| crystal | symmetry | theory | absorption of a small sphere in water (400 to 700 nm) [μm²/μm³] | absorption of a small sphere in water (700 to 1350 nm) [μm²/μm³] |
|---|---|---|---|---|
| Ti2Ni2Pd | P4/mbm | DFT-r2SCAN | 9.5 | 5.1 |
| Cr2W3V2 | R-3m, No. 166 | DFT-r2SCAN | 9.8 | 3.8 |
| Ga3InIr4La2 | P-4m2, No. 115 | DFT-r2SCAN | 14 | 4.8 |
| Ba2Pd6SiAs | R-3m | DFT-r2SCAN | 19 | 7.3 |